DFT results

- Li₅VO₄F (Cm): PBE+U energy of formation -2.48 eV per atom